First-principles data

Calculations on nitrogen in an interstitial position in low quartz (O2Si) (charge -2, spin 1/2, about C1 symmetry, nucleus: O with 2 Si at 1.60 Å, 2.87 Å from the atom with the most spin) with PBEsol on HSE06 geometries (remark: this charge is never the stable one) yield an isotropic ¹⁷O hyperfine coupling a of -3.92 MHz, an axial ¹⁷O hyperfine coupling b (A∥ = a + 2b) of -1.39 MHz, a quadrupole coupling eQVzz/h of ¹⁷O of -5.43 MHz and a net spin on the atom (in its Voronoi cell) of 0.010 electrons.
With r²SCAN on HSE06 geometries, we obtain for a vanadium substitutional on zinc in wurtzite OZn (charge +2, spin 1/2, about Cs symmetry, nucleus: O with 1 V at 1.81 Å and 3 Zn at 2.09 to 2.13 Å, 1.81 Å from the atom with the most spin, mean of 2 alike) (remark: in a test radical the isotropic part was over 25% off the all-electron value) an isotropic ¹⁷O hyperfine coupling a of 0.50 MHz and an axial ¹⁷O hyperfine coupling b (A∥ = a + 2b) of -5.86 MHz.
Calculations on a nitrogen substitutional on oxygen complexed with an oxygen vacancy in α-Al2O3 (#167) (charge 0, spin 1/2, about C1 symmetry, nucleus: O with 4 Al at 1.86 to 1.99 Å, 1.94 Å from the atom with the most spin, mean of 2 alike) with PBEsol on HSE06 geometries yield an isotropic ¹⁷O hyperfine coupling a of -16.5 MHz, an axial ¹⁷O hyperfine coupling b (A∥ = a + 2b) of -4.15 MHz, a quadrupole coupling eQVzz/h of ¹⁷O of 1.81 MHz and a net spin on the atom (in its Voronoi cell) of 0.036 electrons.
Calculations on a titanium substitutional on indium complexed with the oxygen self-interstitial in bixbyite In2O3 (#206) (charge 0, spin 1/2, on the In site with 6 O at a mean 2.19 Å, about C1 symmetry, nucleus: O with 1 Ti at 2.10 Å, 3 In at 2.12 to 2.23 Å and 1 O at 2.40 Å, 2.4 Å from the atom with the most spin) with HSE06 hybrid DFT (remark: this charge is never the stable one) yield an isotropic ¹⁷O hyperfine coupling a of -10.3 MHz, an axial ¹⁷O hyperfine coupling b (A∥ = a + 2b) of -5.57 MHz, a net spin on the atom (in its Voronoi cell) of 0.030 electrons, a net s spin on the atom (in its PAW sphere) of 0.001 electrons and a net p spin on the atom (in its PAW sphere) of 0.028 electrons.
Calculations on N on O's site in anatase TiO2 (I41/amd) (charge +2, spin 1/2, about Cs symmetry, nucleus: O with 3 Ti at 1.90 to 1.98 Å, 2.69 Å from the atom with the most spin, mean of 2 alike) with DD-PBE0 on HSE06 geometries (remark: this charge is never the stable one) yield an isotropic ¹⁷O hyperfine coupling a of -4.48 MHz, an axial ¹⁷O hyperfine coupling b (A∥ = a + 2b) of -2.89 MHz, a quadrupole coupling eQVzz/h of ¹⁷O of -0.93 MHz and a net spin on the atom (in its Voronoi cell) of 0.017 electrons.
With DD-PBE0 on HSE06 geometries, we obtain for the oxygen self-interstitial in HfO2 (#29) (charge +1, spin 1/2, about C1 symmetry, nucleus: O with 1 O at 1.32 Å and 2 Hf at 2.14 to 2.19 Å, part of the defect and with the most spin) (remark: this charge is never the stable one; the electron may be partly the host's own) an isotropic ¹⁷O hyperfine coupling a of -39.7 MHz, an axial ¹⁷O hyperfine coupling b (A∥ = a + 2b) of -87.9 MHz and a net spin on the atom (in its Voronoi cell) of 0.482 electrons.
With HSE06 hybrid DFT, we obtain for hydrogen in an interstitial position complexed with the oxygen self-interstitial in HfO4Zr (#7) (polar orthorhombic phase, Hf and Zr in alternate (001) planes, charge 0, spin 1/2, about C1 symmetry, nucleus: O with 1 O at 2.05 Å, 2 Zr at 2.10 to 2.16 Å and 1 Hf at 2.20 Å, 2.05 Å from the atom with the most spin) (remark: this charge is never the stable one) an isotropic ¹⁷O hyperfine coupling a of -64.4 MHz, an axial ¹⁷O hyperfine coupling b (A∥ = a + 2b) of -67.5 MHz, a quadrupole coupling eQVzz/h of ¹⁷O of -5.45 MHz, a field-gradient asymmetry η of 0.13, a net spin on the atom (in its Voronoi cell) of 0.409 electrons and a net s spin on the atom (in its PAW sphere) of 0.010 electrons.
With PBEsol on HSE06 geometries, we obtain for the oxygen self-interstitial in monoclinic O2Zr (#14) (charge -1, spin 1/2, about C1 symmetry, nucleus: O with 2 O at 2.04 to 2.32 Å and 3 Zr at 2.11 to 2.36 Å, part of the defect and with the most spin) (remark: this charge is never the stable one) an isotropic ¹⁷O hyperfine coupling a of -36.5 MHz, an axial ¹⁷O hyperfine coupling b (A∥ = a + 2b) of -83.6 MHz, a quadrupole coupling eQVzz/h of ¹⁷O of -6.98 MHz and a net spin on the atom (in its Voronoi cell) of 0.530 electrons.
With DD-PBE0 on HSE06 geometries, we obtain for N on O's site in HfSiO4 (I41/amd) (charge +3, spin 1, about C1 symmetry, nucleus: O with 1 Si at 1.63 Å and 2 Hf at 2.10 to 2.26 Å, 2.88 Å from the atom with the most spin) (remark: this charge is never the stable one; a lower, rearranged state exists) an isotropic ¹⁷O hyperfine coupling a of -1.76 MHz, an axial ¹⁷O hyperfine coupling b (A∥ = a + 2b) of -1.08 MHz, a quadrupole coupling eQVzz/h of ¹⁷O of -2.86 MHz and a net spin on the atom (in its Voronoi cell) of 0.009 electrons.
Calculations on a magnesium substitutional on gallium complexed with an oxygen vacancy in monoclinic Ga2O3 (charge 0, spin 1/2, on the O site with 3 Ga at a mean 1.91 Å and the Ga site with 6 O at a mean 2.00 Å, about C1 symmetry, nucleus: O with 3 Ga at 1.84 to 1.95 Å, 1.84 Å from the atom with the most spin) with HSE06 hybrid DFT (remark: this charge is never the stable one) yield an isotropic ¹⁷O hyperfine coupling a of -48.4 MHz, an axial ¹⁷O hyperfine coupling b (A∥ = a + 2b) of -10.2 MHz, a quadrupole coupling eQVzz/h of ¹⁷O of 6.75 MHz, a field-gradient asymmetry η of 0.15, a net spin on the atom (in its Voronoi cell) of 0.062 electrons and a net s spin on the atom (in its PAW sphere) of 0.006 electrons.
Calculations on a hafnium substitutional on indium complexed with the oxygen self-interstitial in GaInO4Zn (#10) (Ga and Zn ordered in rows, charge +2, spin 1/2, on the In site with 6 O at a mean 2.19 Å, about Cs symmetry, nucleus: O with 1 Zn at 2.00 Å and 3 In at 2.14 to 2.18 Å, 3.95 Å from the atom with the most spin, mean of 2 alike) with PBEsol on HSE06 geometries yield an isotropic ¹⁷O hyperfine coupling a of -1.68 MHz, an axial ¹⁷O hyperfine coupling b (A∥ = a + 2b) of -5.10 MHz, a quadrupole coupling eQVzz/h of ¹⁷O of 0.91 MHz and a net spin on the atom (in its Voronoi cell) of 0.031 electrons.
Calculations on a nitrogen–silicon divacancy in sinoite (N2OSi2) (charge 0, spin 1/2, about C1 symmetry, nucleus: O with 2 Si at 1.63 Å, 2.62 Å from the atom with the most spin) with HSE06 hybrid DFT yield an isotropic ¹⁷O hyperfine coupling a of -7.17 MHz, an axial ¹⁷O hyperfine coupling b (A∥ = a + 2b) of -7.66 MHz, a quadrupole coupling eQVzz/h of ¹⁷O of -5.25 MHz, a field-gradient asymmetry η of 0.18, a net spin on the atom (in its Voronoi cell) of 0.041 electrons and a net s spin on the atom (in its PAW sphere) of 0.001 electrons.
Calculations on interstitial O in MgO (Fm-3m) (charge -1, spin 1/2, about D3d symmetry, nucleus: O with 6 Mg at 2.00 to 2.25 Å, 2.47 Å from the atom with the most spin, mean of 6 alike) with DD-PBE0 on HSE06 geometries (remark: this charge is never the stable one) yield an isotropic ¹⁷O hyperfine coupling a of -7.53 MHz, an axial ¹⁷O hyperfine coupling b (A∥ = a + 2b) of -2.30 MHz, a quadrupole coupling eQVzz/h of ¹⁷O of 1.79 MHz and a net spin on the atom (in its Voronoi cell) of 0.012 electrons.